First-principles data

4H-silicon carbide in P63mc, silicon vacancy next to titanium incorporated on the silicon sublattice, S = 1 defect in 4H, Q = -2, occupying Si_h and Si_k, ~Cs symmetry | DD-PBE0 on HSE06 geometries (remark: such values missed their lab check; not corrected for spin contamination; values under 150 MHz may be the supercell's) | DSS: 1868 MHz | spin-spin ZFS parameter abs(ESS): 19 MHz
monoclinic hafnium oxide in P21/c, nitrogen incorporated on the oxygen sublattice next to nitrogen incorporated on the oxygen sublattice, charge +2, spin 1, on the O site with 3 Hf at a mean 2.08 Å and the O site with 3 Hf at a mean 2.08 Å, about C1 symmetry | PBEsol on HSE06 geometries (remark: such values missed their lab check; not corrected for spin contamination; values under 150 MHz may be the supercell's) | DSS: 15100 MHz | spin-spin ZFS parameter abs(ESS): 88 MHz
α-quartz SiO2 in P3221, Mg on Si's site next to N on O's site, charge +1, spin 1, about C1 symmetry | r2SCAN on HSE06 geometries (remark: such values missed their lab check; not corrected for spin contamination) | DSS: 41167 MHz | spin-spin ZFS parameter abs(ESS): 349 MHz
alpha-Al2O3 in R-3c, Zn on Al's site, charge +1, spin 1, about C3 symmetry | HSE06 hybrid DFT (remark: such values missed their lab check; not corrected for spin contamination) | DSS: -279 MHz | spin-spin ZFS parameter abs(ESS): 0.00 MHz
alpha-quartz GeO2 in P3121, N on O's site, charge +1, spin 1, about C1 symmetry | PBEsol on HSE06 geometries (remark: such values missed their lab check; a lower, rearranged state exists; not corrected for spin contamination) | DSS: 42151 MHz | spin-spin ZFS parameter abs(ESS): 261 MHz
diamond (carbon), monovacancy, q = -2, S = 1, approx. C3v | PBEsol on HSE06 geometries (remark: such values missed their lab check; not a gapped ground state in this method; not corrected for spin contamination) | DSS: 1373 MHz | spin-spin ZFS parameter abs(ESS): 0.00 MHz
zircon-type hafnium silicate, silicon vacancy, Q = 0, S = 1, ~C1 | HSE06 hybrid DFT (remark: such values missed their lab check; a lower, rearranged state exists; the state is in doubt; not corrected for spin contamination) | DSS: 55133 MHz | spin-spin ZFS parameter abs(ESS): 291 MHz
wurtzite AlN in P63mc, Si on N's site, charge +2, spin 3/2, about C3v symmetry | DD-PBE0 on HSE06 geometries (remark: such values missed their lab check; not corrected for spin contamination; values under 150 MHz may be the supercell's) | DSS: -75 MHz | spin-spin ZFS parameter abs(ESS): 0.00 MHz
IGZO in P2/m, nitrogen incorporated on the oxygen sublattice, ordered Ga/Zn rows, net charge +1, S = 1 state, roughly Cs-symmetric, at the O position surrounded by 2 Ga and 2 Zn with ⟨d⟩ = 1.99 Å | PBEsol on HSE06 geometries (remark: such values missed their lab check; this charge is never the stable one; not corrected for spin contamination) | DSS: 23450 MHz | spin-spin ZFS parameter abs(ESS): 1139 MHz
BN in F-43m, vacancy of B, charge 0, spin 3/2, about Td symmetry | DD-PBE0 on HSE06 geometries (remark: such values missed their lab check; not corrected for spin contamination; values under 150 MHz may be the supercell's) | DSS: -1 MHz | spin-spin ZFS parameter abs(ESS): 0.00 MHz
bixbyite indium oxide, indium vacancy next to magnesium incorporated on the indium sublattice, charge 0, spin 1, on the In site with 6 O at a mean 2.18 Å and the In site with 6 O at a mean 2.19 Å, about C1 symmetry | HSE06 hybrid DFT (remark: such values missed their lab check; not corrected for spin contamination) | DSS: 55889 MHz | spin-spin ZFS parameter abs(ESS): 378 MHz
wurtzite ZnO in P63mc, N on O's site next to a vacancy of Zn, charge +1, spin 1, about C1 symmetry | r2SCAN on HSE06 geometries (remark: such values missed their lab check; not corrected for spin contamination) | DSS: 33788 MHz | spin-spin ZFS parameter abs(ESS): 211 MHz
magnesium oxide, phosphorus incorporated on the oxygen sublattice, charge state +1, total spin 1, approximate point group D3d | HSE06 hybrid DFT (remark: such values missed their lab check; not corrected for spin contamination) | DSS: 8177 MHz | spin-spin ZFS parameter abs(ESS): 0.00 MHz
anatase titanium dioxide, titanium vacancy, Q = 0, S = 1, ~C1 | DD-PBE0 on HSE06 geometries (remark: such values missed their lab check; the state is in doubt; not corrected for spin contamination; values under 150 MHz may be the supercell's) | DSS: 54948 MHz | spin-spin ZFS parameter abs(ESS): 104 MHz
wurtzite GaN in P63mc, B on Ga's site next to interstitial N, charge +1, spin 1, about Cs symmetry | HSE06 hybrid DFT (remark: such values missed their lab check; not corrected for spin contamination) | DSS: 16382 MHz | spin-spin ZFS parameter abs(ESS): 265 MHz
monoclinic zirconia, carbon incorporated on the oxygen sublattice, spin-1 defect with charge +2, at the oxygen site surrounded by 3 zirconium atoms at an average of 2.09 Å, symmetry close to C1 | DD-PBE0 on HSE06 geometries (remark: such values missed their lab check; this charge is never the stable one; the ground state is unsure; not corrected for spin contamination; values under 150 MHz may be the supercell's) | DSS: 15959 MHz | spin-spin ZFS parameter abs(ESS): 83 MHz